[PET-MAD-S 1.6 (machine-learned potential)] Mo₂CuNiAl₈ [No. 123], biaxial ε∥ = -1.2%, (100) plane: energy difference ΔE with respect to the unstrained lattice = 2.665 meV per atom, mean biaxial stress (tension positive) = -2.100 GPa
[r²SCAN] Ta4AlC3 [P63/mmc], +2.4% biaxial strain in the (0001) plane, other dimensions held (remark: doubtful): energy difference ΔE with respect to the unstrained lattice = 26.96 meV per atom
[GFN1-xTB (tight binding)] CuPt-ordered InP₀.₅As₀.₅ [No. 160], biaxial ε∥ = -1%, (0001) plane: energy difference ΔE with respect to the unstrained lattice = 1.725 meV per atom, mean biaxial stress (tension positive) = -1.007 GPa
[PET-OMat-S (machine-learned potential)] ordered Sn₀.₁Si₀.₄Ge₀.₅ [No. 119], (001)-plane biaxial strain: -3.6%, cell clamped out of plane: energy difference ΔE with respect to the unstrained lattice = 31.14 meV per atom, mean biaxial stress (tension positive) = -6.402 GPa
[GGA-PBEsol] Pb₃Ti₂SnO₉ [No. 99], biaxial ε∥ = -2.4%, (001) plane: energy difference ΔE with respect to the unstrained lattice = 1.655 meV per atom, mean biaxial stress (tension positive) = -1.028 GPa
[PET-MAD-S 1.6 (machine-learned potential)] Ca2Si3C [R32], +1.2% uniaxial strain along [1-100]: energy difference ΔE with respect to the unstrained lattice = 0.726 meV per atom, applied uniaxial stress (σ > 0 for tension) = 1.054 GPa
[PET-OMat-S (machine-learned potential)] ordered Ga₀.₅Al₀.₅Sb [No. 156], biaxial ε∥ = -4.5%, (11-20) plane: energy difference ΔE with respect to the unstrained lattice = 35.93 meV per atom, mean biaxial stress (tension positive) = -4.128 GPa
[GGA-PBEsol] ZrBeSi [No. 194], biaxial ε∥ = -1%, (11-20) plane: energy difference ΔE with respect to the unstrained lattice = 3.102 meV per atom, mean biaxial stress (tension positive) = -3.454 GPa
[PBEsol+D3] Sb₂S₃, isolated sheet, biaxial in-plane strain ε = +0.5%: energy difference ΔE with respect to the unstrained lattice = 0.423 meV per atom, average in-plane stress (tensile positive) = 0.500 N/m
[GFN1-xTB (tight binding)] ordered In₀.₁₂₅Ga₀.₇₅Al₀.₁₂₅N [No. 8], +3% [100] uniaxial strain, lateral dimensions fixed: energy difference ΔE with respect to the unstrained lattice = 6.512 meV per atom, applied uniaxial stress (σ > 0 for tension) = 5.065 GPa
[MACE-MPA-0 (machine-learned potential)] Ga6P4SbAs [Pm], -3.6% biaxial strain in the (001) plane: energy difference ΔE with respect to the unstrained lattice = 28.47 meV per atom, mean biaxial stress (tension positive) = -5.823 GPa
[PET-MAD-S 1.6 (machine-learned potential)] HfCrFe₂ [No. 123], -1.2% [001] uniaxial strain: energy difference ΔE with respect to the unstrained lattice = 1.709 meV per atom, applied uniaxial stress (σ > 0 for tension) = -3.510 GPa